* monoclinic KPr2TaO6 in C2/m, monoclinic: r²SCAN potassium 3p occupation number per atom 5.9, VBM-referenced center of mass of the occupied K 3p partial DOS -12.01 eV, praseodymium 5d occupation number per atom 1.2, VBM-referenced center of mass of the occupied Pr 5d partial DOS -2.25 eV, tantalum 5d occupation number per atom 2.4, VBM-referenced center of mass of the occupied Ta 5d partial DOS -3.24 eV
* LiGaBr3 in P21/m: r2SCAN+rVV10 gallium 4s occupation number per atom 1.1, VBM-referenced center of mass of the occupied Ga 4s partial DOS -5.93 eV, gallium 4p occupation number per atom 1.7, bromine 4p occupation number per atom 5.4, VBM-referenced center of mass of the occupied Br 4p partial DOS -1.90 eV
* Li4Np3VSe8 in R-3m: r²SCAN neptunium 6d occupation number per atom 2.1, neptunium 5f occupation number per atom 4.1, normalized first moment of the occupied Np 5f projected density of states about E_F -0.85 eV, vanadium 3d occupation number per atom 3.7, normalized first moment of the occupied V 3d projected density of states about E_F -1.03 eV, selenium 4p occupation number per atom 4.7
* C2H8I2N4S2 in C2/c: r2SCAN+rVV10 sulfur 3p occupation number per atom 4.2, VBM-referenced center of mass of the occupied S 3p partial DOS -2.51 eV, iodine 5p occupation number per atom 5.3, VBM-referenced center of mass of the occupied I 5p partial DOS -1.22 eV
* GeNb4Te4 in Pbam: r2SCAN+rVV10 germanium 4s occupation number per atom 1.1, normalized first moment of the occupied Ge 4s projected density of states about E_F -10.12 eV, germanium 4p occupation number per atom 2.7, niobium 4d occupation number per atom 4.3, normalized first moment of the occupied Nb 4d projected density of states about E_F -2.25 eV, tellurium 5s occupation number per atom 1.8
* tetragonal CsRb2TeF in P4/mmm, tetragonal: r2SCAN+rVV10 cesium 5p occupation number per atom 5.9, VBM-referenced center of mass of the occupied Cs 5p partial DOS -8.41 eV, rubidium 4p occupation number per atom 6.0, VBM-referenced center of mass of the occupied Rb 4p partial DOS -11.36 eV, tellurium 5s occupation number per atom 1.8, VBM-referenced center of mass of the occupied Te 5s partial DOS -8.99 eV
* TmCoSn in Pnma: r²SCAN thulium 5d occupation number per atom 2.2, normalized first moment of the occupied Tm 5d projected density of states about E_F -2.32 eV, cobalt 3d occupation number per atom 7.8, normalized first moment of the occupied Co 3d projected density of states about E_F -2.11 eV, tin 5s occupation number per atom 1.3, normalized first moment of the occupied Sn 5s projected density of states about E_F -8.04 eV
* orthorhombic YZr2Cu4Ge4 in Immm, orthorhombic: r²SCAN yttrium 4d occupation number per atom 2.3, normalized first moment of the occupied Y 4d projected density of states about E_F -2.98 eV, zirconium 4d occupation number per atom 3.1, normalized first moment of the occupied Zr 4d projected density of states about E_F -2.82 eV, copper 3d occupation number per atom 9.7, normalized first moment of the occupied Cu 3d projected density of states about E_F -3.94 eV
* orthorhombic YMg2Sn2 in Cmcm, orthorhombic: r²SCAN yttrium 4d occupation number per atom 2.4, normalized first moment of the occupied Y 4d projected density of states about E_F -1.97 eV, tin 5s occupation number per atom 1.5, normalized first moment of the occupied Sn 5s projected density of states about E_F -7.20 eV, tin 5p occupation number per atom 3.0, normalized first moment of the occupied Sn 5p projected density of states about E_F -2.35 eV
* tetragonal ZrCoNiSi2 in I-4m2, tetragonal: r²SCAN silicon 3p occupation number per atom 3.1, normalized first moment of the occupied Si 3p projected density of states about E_F -4.15 eV
* monoclinic V2AtCl5 in Pm, monoclinic: r2SCAN+U+rVV10 vanadium 3d occupation number per atom 3.5, VBM-referenced center of mass of the occupied V 3d partial DOS -2.11 eV, astatine 6p occupation number per atom 5.1, VBM-referenced center of mass of the occupied At 6p partial DOS -1.12 eV, chlorine 3p occupation number per atom 5.4, VBM-referenced center of mass of the occupied Cl 3p partial DOS -3.01 eV
* orthorhombic C4H14F5N2Sc in Ibam, orthorhombic: r2SCAN+rVV10 nitrogen 2p occupation number per atom 4.1, VBM-referenced center of mass of the occupied N 2p partial DOS -5.20 eV, hydrogen 1s occupation number per atom 0.6, VBM-referenced center of mass of the occupied H 1s partial DOS -4.07 eV, scandium 3d occupation number per atom 1.0, VBM-referenced center of mass of the occupied Sc 3d partial DOS -1.87 eV
* hexagonal Ru6ZnP4 in P-6m2, hexagonal: r²SCAN ruthenium 4d occupation number per atom 7.3, normalized first moment of the occupied Ru 4d projected density of states about E_F -2.89 eV, zinc 3d occupation number per atom 10, normalized first moment of the occupied Zn 3d projected density of states about E_F -7.50 eV, phosphorus 3p occupation number per atom 3.4, normalized first moment of the occupied P 3p projected density of states about E_F -5.30 eV
* tetragonal Y2MgIr3Si4 in P-4m2, tetragonal: r²SCAN yttrium 4d occupation number per atom 2.1, normalized first moment of the occupied Y 4d projected density of states about E_F -2.73 eV, iridium 5d occupation number per atom 8.2, normalized first moment of the occupied Ir 5d projected density of states about E_F -3.29 eV, silicon 3p occupation number per atom 3.0, normalized first moment of the occupied Si 3p projected density of states about E_F -3.79 eV
* triclinic BaSbS2F in P-1, triclinic: r2SCAN+rVV10 sulfur 3p occupation number per atom 4.8, VBM-referenced center of mass of the occupied S 3p partial DOS -1.61 eV, fluorine 2p occupation number per atom 5.8, VBM-referenced center of mass of the occupied F 2p partial DOS -3.52 eV
* Fe2P-type Pd2Ge: r²SCAN palladium 4d occupation number per atom 9.3, normalized first moment of the occupied Pd 4d projected density of states about E_F -3.28 eV, germanium 4s occupation number per atom 1.4, normalized first moment of the occupied Ge 4s projected density of states about E_F -9.35 eV, germanium 4p occupation number per atom 2.7, normalized first moment of the occupied Ge 4p projected density of states about E_F -4.17 eV
* tetragonal Y3Cu4B4C3 in I4/mmm, tetragonal: r²SCAN carbon 2p occupation number per atom 3.3, normalized first moment of the occupied C 2p projected density of states about E_F -3.67 eV
* orthorhombic YCuZrS4 in Imma, orthorhombic: r²SCAN yttrium 4d occupation number per atom 1.8, copper 3d occupation number per atom 9.7, VBM-referenced center of mass of the occupied Cu 3d partial DOS -1.43 eV, zirconium 4d occupation number per atom 2.6, sulfur 3p occupation number per atom 4.7, VBM-referenced center of mass of the occupied S 3p partial DOS -3.14 eV
* Sc2CoAs in Amm2: r²SCAN scandium 3d occupation number per atom 1.9, normalized first moment of the occupied Sc 3d projected density of states about E_F -1.74 eV, cobalt 3d occupation number per atom 7.9, normalized first moment of the occupied Co 3d projected density of states about E_F -1.70 eV, arsenic 4s occupation number per atom 1.6, normalized first moment of the occupied As 4s projected density of states about E_F -11.48 eV
* yellow-phase CsSnI3 in Pnma: r2SCAN+rVV10 cesium 5p occupation number per atom 6.0, VBM-referenced center of mass of the occupied Cs 5p partial DOS -7.98 eV, tin 5s occupation number per atom 2.0, VBM-referenced center of mass of the occupied Sn 5s partial DOS -5.37 eV, tin 5p occupation number per atom 1.7, iodine 5p occupation number per atom 5.4
* tetragonal ScPd3In2 in P4/mmm, tetragonal: r²SCAN indium 5p occupation number per atom 2.1, normalized first moment of the occupied In 5p projected density of states about E_F -3.66 eV
* orthorhombic C10H8ClN in Pca2_1, orthorhombic: r2SCAN+rVV10 chlorine 3p occupation number per atom 5.1, VBM-referenced center of mass of the occupied Cl 3p partial DOS -3.01 eV
* Y3In3Al2 in Cmcm: r²SCAN aluminum 3p occupation number per atom 2.2, normalized first moment of the occupied Al 3p projected density of states about E_F -2.84 eV
* orthorhombic BaSn5Te7 in Cmcm, orthorhombic: r2SCAN+rVV10 barium 5p occupation number per atom 6.0, normalized first moment of the occupied Ba 5p projected density of states about E_F -13.57 eV, tin 5s occupation number per atom 1.8, normalized first moment of the occupied Sn 5s projected density of states about E_F -6.33 eV, tin 5p occupation number per atom 2.0, tellurium 5s occupation number per atom 1.8